Simulation summary

tetragonal V2Ir3Al [P4/mmm, No. 123] was studied in r²SCAN, where its density of states at the Fermi energy equals 0.57 per eV per atom.
Within r²SCAN, tetragonal Nb5SnB2 [I4/mcm, No. 140] is found to have a density of states at the Fermi energy of 0.41 per eV per atom.
Within r²SCAN, Ba6IrAg3 [P21/c] is found to have a density of states at the Fermi energy of 0.61 per eV per atom.
Ba2Au5Zn5 [Pmmm] was studied in r²SCAN, where its density of states at the Fermi energy equals 0.40 per eV per atom.
L11 PdPt [R-3m, No. 166] was studied in r²SCAN, where its density of states at the Fermi energy equals 1.80 per eV per atom.
tetragonal TiPd2Pt9 [P4/mmm, No. 123] was studied in r²SCAN, where its density of states at the Fermi energy equals 1.13 per eV per atom.
Within r²SCAN, TaMn12 [Fmm2] is found to have a density of states at the Fermi energy of 0.63 per eV per atom.
Within r²SCAN, tetragonal Zr2TaPd [P4/mmm, No. 123] is found to have a density of states at the Fermi energy of 0.79 per eV per atom.
orthorhombic Sr6SbSe4 [Cmcm, No. 63] was studied in r²SCAN+rVV10, where its density of states at the Fermi energy equals 0.020 per eV per atom.
orthorhombic SrAcPt2 [Amm2, No. 38] was studied in r²SCAN, where its density of states at the Fermi energy equals 0.46 per eV per atom.
Within r²SCAN, monoclinic Ca3Au4Ga7 [C2/m, No. 12] is found to have a density of states at the Fermi energy of 0.33 per eV per atom.
monoclinic In5Bi2 [C2/m, No. 12] was studied in r²SCAN+rVV10, where its density of states at the Fermi energy equals 0.44 per eV per atom.
orthorhombic Sc6MgRu5 [Immm, No. 71] was studied in r²SCAN, where its density of states at the Fermi energy equals 0.57 per eV per atom.
Within r²SCAN, YIrSn3 [I4mm] is found to have a density of states at the Fermi energy of 0.27 per eV per atom.
Within r²SCAN, cubic Pt7Sn [Fm-3m, No. 225] is found to have a density of states at the Fermi energy of 1.17 per eV per atom.
orthorhombic Mg6NiCu5 [Immm, No. 71] was studied in r²SCAN, where its density of states at the Fermi energy equals 0.33 per eV per atom.